{"compound": "polar o-phase (Pca21) Hf0.5Zr0.5O2 containing uncompensated O vacancies at a site concentration of 1.56%", "system": "(001)-oriented film at 0% epitaxial strain, biaxial, one Hf16Zr16O63 special quasirandom structure, uniform switching in which polar layers become spacers and vice versa", "method": "PBEsol", "remark": "the same calculation in r2SCAN+rVV10 missed its lab check; real films switch at far lower fields", "intrinsic coercive field from the path's steepest slope (forward) [MV/cm]": 14.3, "intrinsic coercive field from the path's steepest slope (backward) [MV/cm]": 12.0}
{"compound": "wurtzite ZnO with Li on 8.33% of the cation sites and B on 8.33% of the cation sites", "system": "stress-free, one quasi-random Zn40Li4B4O48 cell, uniform polarization reversal through the layered hexagonal structure", "method": "r2SCAN", "remark": "the same calculation in r2SCAN+rVV10 missed its lab check; real films switch at far lower fields", "intrinsic coercive field from the path's steepest slope (forward) [MV/cm]": 18.1, "intrinsic coercive field from the path's steepest slope (backward) [MV/cm]": 24.1}
{"compound": "polar orthorhombic (Pca21) HfO2 with Nd on 6.25% of the cation sites and compensating vacancies on 1.56% of the O sites", "system": "(001) film at 0% biaxial strain, one quasi-random Hf30Nd2O63 cell, uniform polarization reversal with oxygen crossing the cation planes, through Pbcm", "method": "r2SCAN", "remark": "the same calculation in r2SCAN+rVV10 missed its lab check; real films switch at far lower fields", "intrinsic coercive field from the path's steepest slope (forward) [MV/cm]": 18.8, "intrinsic coercive field from the path's steepest slope (backward) [MV/cm]": 18.6}
{"compound": "Sr/Ta co-substituted Pca2₁ Hf0.5Zr0.5O2 (Sr on 6.25% of cation sites, Ta on 12.5% of cation sites)", "system": "zero stress, one Hf13Zr13Ta4Sr2O64 SQS supercell, coherent switching path through the t-phase", "method": "LDA", "remark": "the same calculation in r2SCAN+rVV10 missed its lab check; real films switch at far lower fields", "intrinsic coercive field from the path's steepest slope (forward) [MV/cm]": 8.4, "intrinsic coercive field from the path's steepest slope (backward) [MV/cm]": 14.1}
{"compound": "polar o-phase (Pca21) ZrO2 containing uncompensated O vacancies at a site concentration of 1.56%", "system": "(001) film, in-plane strain -2% (biaxial), Zr32O63 cell, uniform P → −P path via the tetragonal structure", "method": "LDA", "remark": "the same calculation in r2SCAN+rVV10 missed its lab check; real films switch at far lower fields", "intrinsic coercive field from the path's steepest slope (forward) [MV/cm]": 10.6, "intrinsic coercive field from the path's steepest slope (backward) [MV/cm]": 10.6}
{"compound": "wurtzite GaN with Ca on 16.7% of the cation sites and Hf on 16.7% of the cation sites", "system": "(0001) film at -2% biaxial strain, one quasi-random Ga32Ca8Hf8N48 cell, uniform polarization reversal through the layered hexagonal structure", "method": "r2SCAN", "remark": "the same calculation in r2SCAN+rVV10 missed its lab check; real films switch at far lower fields", "intrinsic coercive field from the path's steepest slope (forward) [MV/cm]": 33.5, "intrinsic coercive field from the path's steepest slope (backward) [MV/cm]": 38.5}
{"compound": "w-Al0.67Sc0.33N:(Zn,O) with Zn substituting 2.08% of cations and O substituting 2.08% of anions", "system": "no applied stress, one quasirandom Al31Sc16ZnN47O supercell, single-domain homogeneous reversal by way of the h-BN-type structure", "method": "PBEsol", "remark": "the same calculation in r2SCAN+rVV10 missed its lab check; real films switch at far lower fields", "intrinsic coercive field from the path's steepest slope (forward) [MV/cm]": 8.2, "intrinsic coercive field from the path's steepest slope (backward) [MV/cm]": 8.0}
{"compound": "polar o-phase (Pca21) Hf0.5Zr0.5O2 containing uncompensated O vacancies at a site concentration of 3.12%", "system": "(111) thin film, in-plane biaxial strain +2%, one Hf16Zr16O62 quasirandom supercell, homogeneous ferroelectric switching along the Pbcm path in which O²⁻ penetrates the cation planes", "method": "PBEsol", "remark": "the same calculation in r2SCAN+rVV10 missed its lab check; real films switch at far lower fields", "intrinsic coercive field from the path's steepest slope (forward) [MV/cm]": 15.6, "intrinsic coercive field from the path's steepest slope (backward) [MV/cm]": 15.9}
{"compound": "Hf0.5Zr0.5O2 (polar orthorhombic Pca2₁) doped with Lu on 6.25% of the cation sublattice and charge-balanced by vacancies on 1.56% of O sites", "system": "(001)-oriented film at +2% epitaxial strain, biaxial, one Hf15Zr15Lu2O63 special quasirandom structure, uniform switching in which polar layers become spacers and vice versa", "method": "r2SCAN", "remark": "the same calculation in r2SCAN+rVV10 missed its lab check; real films switch at far lower fields", "intrinsic coercive field from the path's steepest slope (forward) [MV/cm]": 30.8, "intrinsic coercive field from the path's steepest slope (backward) [MV/cm]": 24.4}
{"compound": "Y/V co-substituted Pca2₁ Hf0.5Zr0.5O2 (Y on 9.38% of cation sites, V on 9.38% of cation sites)", "system": "stress-free, single Hf13Zr13Y3V3O64 special quasirandom structure, collective polarization reversal through the Pbcm intermediate with oxygen crossing the cation planes", "method": "r2SCAN+rVV10", "remark": "this method missed its lab check; the polar phase is strongly distorted; real films switch at far lower fields", "intrinsic coercive field from the path's steepest slope (forward) [MV/cm]": 13.5, "intrinsic coercive field from the path's steepest slope (backward) [MV/cm]": 8.7}
{"compound": "Hf0.5Zr0.5O2 (polar orthorhombic Pca2₁) doped with Sr on 3.12% of the cation sublattice and charge-balanced by vacancies on 1.56% of O sites", "system": "Zr16Hf15SrO63 SQS (one configuration), (111) film strained biaxially by -1%, collective polarization reversal, o-t-o path", "method": "LDA", "remark": "the same calculation in r2SCAN+rVV10 missed its lab check; real films switch at far lower fields", "intrinsic coercive field from the path's steepest slope (forward) [MV/cm]": 10.2, "intrinsic coercive field from the path's steepest slope (backward) [MV/cm]": 7.7}
{"compound": "wurtzite GaN alloyed with Mg and Hf at 8.33% and 8.33% of the cation sites, respectively", "system": "biaxially strained (-2%) (0001) film, single Ga40Mg4Hf4N48 SQS, coherent polarization reversal through the layered hexagonal phase", "method": "PBEsol", "remark": "the same calculation in r2SCAN+rVV10 missed its lab check; real films switch at far lower fields", "intrinsic coercive field from the path's steepest slope (forward) [MV/cm]": 41.3, "intrinsic coercive field from the path's steepest slope (backward) [MV/cm]": 40.7}
{"compound": "La/Nb co-substituted Pca2₁ ZrO2 (La on 6.25% of cation sites, Nb on 6.25% of cation sites)", "system": "(001) thin film, in-plane biaxial strain 0%, one Zr28La2Nb2O64 quasirandom supercell, homogeneous ferroelectric switching along the Pbcm path in which O²⁻ penetrates the cation planes", "method": "r2SCAN", "remark": "the same calculation in r2SCAN+rVV10 missed its lab check; real films switch at far lower fields", "intrinsic coercive field from the path's steepest slope (forward) [MV/cm]": 14.2, "intrinsic coercive field from the path's steepest slope (backward) [MV/cm]": 13.7}
{"compound": "Hf0.5Zr0.5O2 (polar orthorhombic Pca2₁) doped with Er on 6.25% of the cation sublattice and charge-balanced by vacancies on 1.56% of O sites", "system": "(111)-oriented film at -2% epitaxial strain, biaxial, one Hf15Zr15Er2O63 special quasirandom structure, uniform switching in which polar layers become spacers and vice versa", "method": "r2SCAN", "remark": "the same calculation in r2SCAN+rVV10 missed its lab check; real films switch at far lower fields", "intrinsic coercive field from the path's steepest slope (forward) [MV/cm]": 8.2, "intrinsic coercive field from the path's steepest slope (backward) [MV/cm]": 7.0}
{"compound": "ZrO2 (polar orthorhombic Pca2₁) doped with Zn on 3.12% of the cation sublattice and charge-balanced by vacancies on 1.56% of O sites", "system": "(111)-oriented film at +2% epitaxial strain, biaxial, one Zr31ZnO63 special quasirandom structure, uniform switching in which polar layers become spacers and vice versa", "method": "PBEsol", "remark": "the same calculation in r2SCAN+rVV10 missed its lab check; real films switch at far lower fields", "intrinsic coercive field from the path's steepest slope (forward) [MV/cm]": 5.7, "intrinsic coercive field from the path's steepest slope (backward) [MV/cm]": 4.9}
{"compound": "Ta,N-codoped polar orthorhombic Hf0.5Zr0.5O2 (Pca2₁) with Ta on 12.5% of cation sites and N on 6.25% of anion sites", "system": "stress-free, single Hf14Zr14Ta4O60N4 special quasirandom structure, collective polarization reversal through the Pbcm intermediate with oxygen crossing the cation planes", "method": "r2SCAN+rVV10", "remark": "this method missed its lab check; real films switch at far lower fields", "intrinsic coercive field from the path's steepest slope (forward) [MV/cm]": 15.3, "intrinsic coercive field from the path's steepest slope (backward) [MV/cm]": 15.5}